compound & symmetry & method & polycrystalline shear modulus in the Voigt-Reuss-Hill approximation [GPa] & modulus of elasticity (Hill average) [GPa] & elastic modulus C$_{11}$ [GPa] & elastic modulus C$_{12}$ [GPa] & elastic modulus C$_{13}$ [GPa] & elastic modulus C$_{33}$ [GPa] \\
\hline
Fe2Co4InAl & R-3m & MACE-MPA-0 (machine-learned potential) & 81.44 & 213.8 & 337.2 & 133.8 & 111.2 & 325.6 \\